Relaxed structures from a DFT study of these cases:
- the sublimation Cu2(C15H28N3)2(s) → Cu2(C15H28N3)2(g) (C15H28N3 has SMILES CN(C)C(=NC1CCCCC1)[N-]C1CCCCC1); molecular crystal
- the sublimation 1/2 Cu2(C15H28N3)2(s) → CuC15H28N3(g) (C15H28N3 has SMILES CN(C)C(=NC1CCCCC1)[N-]C1CCCCC1); molecular crystal
- solid Cu2(C15H28N3)2 (C15H28N3 has SMILES CN(C)C(=NC1CCCCC1)[N-]C1CCCCC1); molecular crystal
- gaseous Cu2(C15H28N3)2 (C15H28N3 has SMILES CN(C)C(=NC1CCCCC1)[N-]C1CCCCC1)
- gaseous CuC15H28N3, the monomer of Cu2(C15H28N3)2 (C15H28N3 has SMILES CN(C)C(=NC1CCCCC1)[N-]C1CCCCC1)

They can include metastable forms, forms that only their symmetry keeps from distorting, and reference structures, such as a clean host or a free molecule. Many lattices were held, and may come from another functional.

A free molecule (15 C, 1 Cu, 28 H and 3 N atoms), relaxed in rev-vdW-DF2:
47
pbc="F F F"
H -1.459 0.223 -3.141
H -2.147 1.859 -3.359
H -0.398 1.663 -3.045
H -2.428 3.3 -1.31
H -0.68 3.176 -0.962
H -1.875 2.642 0.259
H 4.865 2.812 -1.211
H 4.578 1.398 -0.181
H -2.813 -3.362 3.32
H -1.473 -4.504 3.532
H 4.223 0.79 -2.57
H 3.047 2.101 -2.752
H 3.47 3.399 0.804
H 2.591 3.683 -0.706
H -2.71 -4.912 1.375
H -1.017 -4.479 1.09
H 0.151 -2.789 2.733
H -0.781 -2.147 4.095
H 2.737 -0.348 -0.897
H 1.861 -0.076 -2.413
H 1.114 2.519 0.945
H 2.289 1.204 1.11
H -2.484 -3.222 -0.486
H -3.428 -2.571 0.869
H -0.597 -0.465 2.219
H -2.295 -0.926 2.509
H 0.834 1.965 -1.461
H -0.454 -2.038 0.332
Cu -3.508 0.069 -0.711
N 0.269 0.266 -0.271
C -0.989 0.301 -0.555
N -1.717 1.324 -1.37
N -1.893 -0.63 -0.147
C -1.402 1.267 -2.804
C -1.659 2.684 -0.818
C 4.082 2.123 -0.853
C -1.824 -3.656 2.92
C 3.455 1.368 -2.029
C 3.016 2.889 -0.062
C -1.983 -4.086 1.457
C -0.862 -2.47 3.043
C 2.331 0.44 -1.558
C 1.894 1.957 0.403
C -2.417 -2.914 0.571
C -1.312 -1.301 2.162
C 1.251 1.202 -0.772
C -1.458 -1.729 0.694
